First-principles data

Q: What does MS-PBEl give for Cr4InTe8 (F-43m) (spins up-up-down-down)?
A: The D(E) averaged from about 0.4 eV below to about 0.4 eV above EF is 0.335 states/eV per atom, the largest local spin magnetic moment μ_spin is 3.047 μ_B and the E − E(FM start) is 71.80 meV per Cr atom.

Q: What does PBEsol give for Si (R-3m)?
A: The theoretical energy band gap is 0.0 eV.
As measured, Si (phase not stated) has a band gap of 1.12 eV (indirect, intrinsic).

Task: estimate the rev-vdW-DF2 result for trigonal ordered HfWS0.5Se3.5 (No. 156).
Answer: D(E) averaged from about 0.4 eV below to about 0.4 eV above EF 0.360 states/eV per atom

Q: What does PET-OMat-S (machine-learned potential) give for Hf2Fe2Ir2InGa (P-4m2)?
A: The heat of formation is -0.5 eV/atom.